formula & space group & case & functional & remark & result \\
\hline
Y4Pd4AlBi & P4/m & -3% uniaxial strain along [100] & AM05 & - & mean density of states in a window of roughly ±0.2 eV centred on E$_F$ 0.589 states/eV per atom \\
ScMn$_5$Sn$_2$C$_2$ & I4/mmm & - & DFT (PBEsol) & - & mean density of states in a window of roughly ±0.2 eV centred on E$_F$ 1.053 states/eV per atom; DOS spin polarization near E$_F$ -14.80 %; maximum site-projected spin moment 2.845 Bohr magnetons \\
L12 Pt$_3$Fe & Pm$\bar{3}$m & - & DFT (PBEsol) & not the ground state & mean density of states in a window of roughly ±0.2 eV centred on E$_F$ 1.173 states/eV per atom; ⟨v$_F$⟩ 2.973 10⁵ m/s; DOS spin polarization near E$_F$ -37.38 %; Hill-averaged shear modulus G$_H$ 92.92 GPa; aggregate Young's modulus Y (VRH) 248.7 GPa; single-crystal elastic constant C11 345.9 GPa \\
MnTe & - & sheet, on the lattice of CuTe & DFT (PBE) & - & mean density of states in a window of roughly ±0.2 eV centred on E$_F$ 0.793 states/eV per atom; DOS spin polarization near E$_F$ 5.38 %; maximum site-projected spin moment 1.853 Bohr magnetons \\
KNi2Se2 & I4/mmm & +0.8% biaxial strain in the (001) plane & LAK & - & mean density of states in a window of roughly ±0.2 eV centred on E$_F$ 1.044 states/eV per atom \\
Gd$_2$CuO$_4$ & I4/mmm & +3% biaxial strain parallel to (001) & r2SCAN meta-GGA & doubtful & mean density of states in a window of roughly ±0.2 eV centred on E$_F$ 0.112 states/eV per atom; DOS spin polarization near E$_F$ -11.10 % \\
NbNiGe$_2$Si$_2$ & C2 & under 5 GPa pressure & DFT (PBEsol) & - & mean density of states in a window of roughly ±0.2 eV centred on E$_F$ 0.678 states/eV per atom \\
NbSSe & - & ultrathin sheet & revPBE & - & mean density of states in a window of roughly ±0.2 eV centred on E$_F$ 0.898 states/eV per atom \\
ordered Ba$_{0.5}$Ca$_{0.5}$Cd$_2$Sb$_2$ & P2/m & +3% uniaxial strain parallel to [010] & revPBE & doubtful & mean density of states in a window of roughly ±0.2 eV centred on E$_F$ 0.030 states/eV per atom \\
W$_2$CSi & R$\bar{3}$m & under 3 GPa pressure & WC & - & mean density of states in a window of roughly ±0.2 eV centred on E$_F$ 0.538 states/eV per atom; ⟨v$_F$⟩ 5.088 10⁵ m/s \\
Pb$_2$BiNbO$_6$ & P4/mmm & - & r2SCAN meta-GGA & - & mean density of states in a window of roughly ±0.2 eV centred on E$_F$ 0.208 states/eV per atom \\
Mn3NiN & Pm-3m & - & DFT (PBE) & - & mean density of states in a window of roughly ±0.2 eV centred on E$_F$ 0.993 states/eV per atom; DOS spin polarization near E$_F$ 0.68 %; maximum site-projected spin moment 2.179 Bohr magnetons \\